Computed values

crystal  space group  case  functional  remark  result  lab value
LaPdSn2(100) surface  #63  6.7 Å slab  r2SCAN  -  γ_surf 1.03 J/m²  -
PtPdCu2(110) surface  #225  6.3 Å slab  HSE06  doubtful  electronic density of states near the Fermi level (within about 0.2 eV) 0.531 states/eV per atom  -
VO3  #12  -  B1WC  doubtful: a hybrid seldom loses a moment, so this one has probably kept a false state from its start  calculated widest gap in the density of states around EF 1.780 eV; calculated ε(lowest unoccupied) − ε(highest occupied) 1.319 eV; largest local spin magnetic moment μ_spin 0.005 μB  -
Pd8Si2S  C2/m  -  PBEsol  without LO-TO splitting  highest-frequency Γ mode without LO–TO splitting 385 cm-1  -
SrRhBi  P21/m  (010) surface, 11.3 Å film  optB88-vdW  -  electronic density of states near the Fermi level (within about 0.2 eV) 0.656 states/eV per atom  -
NbNi2Zn3  #123  -  PBEsol  -  cell volume per atom 12.8 Å3/atom  -
AuCu3Sn2Bi2(11-20) surface  #156  6.4 Å slab  HSE06  -  vacuum work function 4.31 eV  -
spinel Mg2GeO4  -  -  PBE0  -  calculated widest gap in the density of states around EF 5.989 eV; calculated ε(lowest unoccupied) − ε(highest occupied) 5.989 eV  Mg2GeO4 (spinel, Fd-3m): optical gap 5.1 eV (film, spectroscopic ellipsometry)
NiAu5Cu6  #65  -  HSE06  doubtful: it includes the strain energy of another functional's geometry  ΔHf -0.05 eV per atom  -
W2MoSe2S2Te2  #8  -  PET-OMAD-S+D3(BJ) (machine-learned potential)  -  cell volume per atom 19.3 Å3/atom  -
Mo2Se3Te  #6  nanosheet, 2 monolayers  r²SCAN+D3(BJ)  -  average nearest-neighbour interatomic distance 2.565 Å; thickness between the outermost atoms 10.37 Å; average interlayer spacing 6.672 Å  -
LaY3In2(110) surface  #26  14.0 Å slab  PBEsol  -  average nearest-neighbour interatomic distance 3.120 Å; height difference between the highest and lowest nuclei in the film 12.50 Å; smallest interatomic separation 2.980 Å  -